DFT results

NbRuPt2 [P4/mmm, #123] | DFT (r2SCAN) | plasma frequency 4.81 eV | rms Fermi velocity 4.48 ×10⁵ m/s | resistivity times mean free path 10.6 ×10⁻¹⁶ Ω m² | lowest plasma frequency 4.36 eV | highest plasma frequency 5.58 eV | resistivity times mean free path along best axis 7.88 ×10⁻¹⁶ Ω m²
LaMg2Ru [Pnma, #62] | DFT (r2SCAN) | plasma frequency 2.62 eV | rms Fermi velocity 3.85 ×10⁵ m/s | resistivity times mean free path 29.1 ×10⁻¹⁶ Ω m² | lowest plasma frequency 2.46 eV | highest plasma frequency 2.85 eV | resistivity times mean free path along best axis 25.5 ×10⁻¹⁶ Ω m²
Mg4Ag3In2 [C2/m, #12] | DFT (r2SCAN) | plasma frequency 6.64 eV | rms Fermi velocity 10.5 ×10⁵ m/s | resistivity times mean free path 12.3 ×10⁻¹⁶ Ω m² | lowest plasma frequency 6.33 eV | highest plasma frequency 6.83 eV | resistivity times mean free path along best axis 11.5 ×10⁻¹⁶ Ω m²
Y4RhAl12 [Im-3m, #229] | DFT (r2SCAN) | plasma frequency 3.47 eV | rms Fermi velocity 6.06 ×10⁵ m/s | resistivity times mean free path 25.9 ×10⁻¹⁶ Ω m²
Pd3Te2 [Cmcm, #63] | DFT (r2SCAN) | plasma frequency 4.76 eV | rms Fermi velocity 5.74 ×10⁵ m/s | resistivity times mean free path 13.3 ×10⁻¹⁶ Ω m² | lowest plasma frequency 3.51 eV | highest plasma frequency 5.52 eV | resistivity times mean free path along best axis 10.4 ×10⁻¹⁶ Ω m²
TaPt3Al2 [P4/mmm] | DFT (r2SCAN) | plasma frequency 5.68 eV | rms Fermi velocity 5.78 ×10⁵ m/s | resistivity times mean free path 10.6 ×10⁻¹⁶ Ω m² | lowest plasma frequency 5.61 eV | highest plasma frequency 5.80 eV | resistivity times mean free path along best axis 10.2 ×10⁻¹⁶ Ω m²
MgZr3Co2 [P4/mmm, #123] | DFT (r2SCAN) | plasma frequency 2.62 eV | rms Fermi velocity 2.90 ×10⁵ m/s | resistivity times mean free path 23.9 ×10⁻¹⁶ Ω m² | lowest plasma frequency 1.24 eV | highest plasma frequency 3.09 eV | resistivity times mean free path along best axis 17.8 ×10⁻¹⁶ Ω m²
SrCaMgZn [F-43m] | DFT (r2SCAN) | plasma frequency 4.82 eV | rms Fermi velocity 5.80 ×10⁵ m/s | resistivity times mean free path 13.1 ×10⁻¹⁶ Ω m²
MnNi4Zn7 [P-1] | DFT (r2SCAN) | plasma frequency 3.62 eV | rms Fermi velocity 3.68 ×10⁵ m/s | resistivity times mean free path 15.0 ×10⁻¹⁶ Ω m² | lowest plasma frequency 3.30 eV | highest plasma frequency 3.92 eV | resistivity times mean free path along best axis 12.9 ×10⁻¹⁶ Ω m²
Y3O2N [Pnma, #62] | DFT (r2SCAN) | plasma frequency 5.79 eV | rms Fermi velocity 8.22 ×10⁵ m/s | resistivity times mean free path 12.4 ×10⁻¹⁶ Ω m² | lowest plasma frequency 5.40 eV | highest plasma frequency 6.17 eV | resistivity times mean free path along best axis 10.8 ×10⁻¹⁶ Ω m²
Pd3SnSb2 [P21/m] | DFT (r2SCAN) | plasma frequency 4.67 eV | rms Fermi velocity 6.10 ×10⁵ m/s | resistivity times mean free path 15.0 ×10⁻¹⁶ Ω m² | lowest plasma frequency 3.56 eV | highest plasma frequency 5.58 eV | resistivity times mean free path along best axis 11.1 ×10⁻¹⁶ Ω m²
CaLa4Te5 [I4/mmm, #139] | r²SCAN+rVV10 | plasma frequency 3.91 eV | rms Fermi velocity 5.80 ×10⁵ m/s | resistivity times mean free path 19.5 ×10⁻¹⁶ Ω m² | lowest plasma frequency 2.79 eV | highest plasma frequency 4.37 eV | resistivity times mean free path along best axis 16.0 ×10⁻¹⁶ Ω m²
Sr2PdPt2 [Immm, #71] | DFT (r2SCAN) | plasma frequency 3.15 eV | rms Fermi velocity 4.64 ×10⁵ m/s | resistivity times mean free path 25.8 ×10⁻¹⁶ Ω m² | lowest plasma frequency 2.45 eV | highest plasma frequency 3.59 eV | resistivity times mean free path along best axis 17.9 ×10⁻¹⁶ Ω m²
Pt2RhAl [Fmmm, #69] | DFT (r2SCAN) | plasma frequency 3.58 eV | rms Fermi velocity 3.52 ×10⁵ m/s | resistivity times mean free path 14.9 ×10⁻¹⁶ Ω m² | lowest plasma frequency 3.35 eV | highest plasma frequency 3.92 eV | resistivity times mean free path along best axis 13.6 ×10⁻¹⁶ Ω m²
CrAu5 [Amm2, #38] | DFT (r2SCAN) | plasma frequency 5.13 eV | rms Fermi velocity 7.81 ×10⁵ m/s | resistivity times mean free path 15.4 ×10⁻¹⁶ Ω m² | lowest plasma frequency 4.72 eV | highest plasma frequency 5.61 eV | resistivity times mean free path along best axis 13.9 ×10⁻¹⁶ Ω m²
Hf3AuCN [P-3m1, #164] | DFT (r2SCAN) | plasma frequency 3.20 eV | rms Fermi velocity 4.64 ×10⁵ m/s | resistivity times mean free path 23.4 ×10⁻¹⁶ Ω m² | lowest plasma frequency 2.16 eV | highest plasma frequency 3.61 eV | resistivity times mean free path along best axis 18.7 ×10⁻¹⁶ Ω m²